Simulation summary

- Zn2As2O7 [Fd-3m]: G0W0@r2SCAN least direct gap by G0W0 from r2SCAN 3.72 eV, excess of the least direct gap over the band gap by G0W0 from r2SCAN 0.38 eV
- chalcopyrite As2CdSi, start: r²SCAN: G0W0@r2SCAN least direct gap by G0W0 from r2SCAN 1.57 eV, excess of the least direct gap over the band gap by G0W0 from r2SCAN 0.00 eV; vs experimental value: band gap 1.55 eV (chalcopyrite)
- Rb3AuGe4 [Pmmn], start: r²SCAN: G0W0@r2SCAN least direct gap by G0W0 from r2SCAN 1.77 eV, excess of the least direct gap over the band gap by G0W0 from r2SCAN 0.14 eV
- AlInSb2 [No. 115]: G0W0@r2SCAN least direct gap by G0W0 from r2SCAN 1.32 eV, excess of the least direct gap over the band gap by G0W0 from r2SCAN 0.00 eV
- Al2O5Si [No. 58]: G0W0@r2SCAN least direct gap by G0W0 from r2SCAN 8.44 eV, excess of the least direct gap over the band gap by G0W0 from r2SCAN 0.00 eV; vs experimental value: band gap 9.2 eV (andalusite, 300 K, normal-incidence specular reflectance)
- In2S3 [R-3c]: G0W0@r2SCAN least direct gap by G0W0 from r2SCAN 1.75 eV, excess of the least direct gap over the band gap by G0W0 from r2SCAN 0.23 eV; vs experimental value: In2S3 (β, I41/amd): smallest direct gap 2.03 eV (300 K, optical)
- PbFCl-type OSZr: G0W0@r2SCAN least direct gap by G0W0 from r2SCAN 1.85 eV, excess of the least direct gap over the band gap by G0W0 from r2SCAN 0.00 eV
- Sc2O2S [P63/mmc], start: r²SCAN: G0W0@r2SCAN least direct gap by G0W0 from r2SCAN 4.34 eV, excess of the least direct gap over the band gap by G0W0 from r2SCAN 0.46 eV